Calculated properties

Within DFT-LDA, Ga2NP (space group P-4m2) is found to have a formation energy of -0.37 eV/atom. Ba2TiTaO6 (space group P4/mmm) was studied in RPBE (remark: doubtful: it includes the strain energy of another functional's geometry), where its formation energy equals -2.80 eV/atom. Within LAK, C2 Ge2 Si3 Sn1 (space group Pm, no. 6) (remark: doubtful: it includes the strain energy of another functional's geometry) is found to have a formation energy of 0.33 eV/atom. C2 V1 Zr1 (space group R-3m, no. 166) was studied in PET-OMat-S (machine-learned potential), where its formation energy equals -0.60 eV/atom.